At the RPBE on rescaled r²SCAN geometries level, a free-standing 0.62 nm diameter [100] nanowire of TaC [Fm-3m] (12 atoms per repeat, as Ta6C6, 300 K, current along the wire) (remark: not checked against measurements) shows a ballistic conductance (Fermi level shifted by -0.2 eV) of 3.00 G₀, a ballistic conductance (Fermi level shifted by -0.1 eV) of 3.11 G₀, a ballistic conductance (Fermi level shifted by +0.1 eV) of 3.51 G₀ and a ballistic conductance (Fermi level shifted by +0.2 eV) of 3.84 G₀.
At the RPBE on rescaled r²SCAN geometries level, a free-standing 0.48 nm diameter [0001] nanowire of NbSi2 [P6222] (8 atoms per repeat, as Nb3Si5, 300 K, current along the wire) (remark: not checked against measurements; partly reconstructed from the ideal cut; very sensitive to the Fermi level) shows a ballistic conductance (Fermi level shifted by -0.2 eV) of 0.870 G₀, a ballistic conductance (Fermi level shifted by -0.1 eV) of 0.996 G₀, a ballistic conductance (Fermi level shifted by +0.1 eV) of 1.65 G₀ and a ballistic conductance (Fermi level shifted by +0.2 eV) of 2.81 G₀.
According to PBEsol on rescaled r²SCAN geometries, a freestanding [001]-oriented nanowire, 1.54 nm in diameter, of HfSi$_2$ [Cmcm] (periodic Hf$_{14}$Si$_{28}$ cell of 42 atoms, current parallel to the wire, at 300 K) (remark: not checked against measurements; partly reconstructed from the ideal cut) has a ballistic conductance (Fermi level shifted by -0.2 eV) of 9.26 G₀, a ballistic conductance (Fermi level shifted by -0.1 eV) of 7.07 G₀, a ballistic conductance (Fermi level shifted by +0.1 eV) of 5.25 G₀ and a ballistic conductance (Fermi level shifted by +0.2 eV) of 6.87 G₀.
At the r²SCAN level, a freestanding [0001]-oriented nanowire, 1.25 nm in diameter, of Re [P6$_3$/mmc] (37-atom repeat unit, axial transport at 300 K) (remark: not checked against measurements) shows a ballistic conductance (Fermi level shifted by -0.2 eV) of 13.1 G₀, a ballistic conductance (Fermi level shifted by -0.1 eV) of 14.2 G₀, a ballistic conductance (Fermi level shifted by +0.1 eV) of 9.94 G₀ and a ballistic conductance (Fermi level shifted by +0.2 eV) of 10.4 G₀.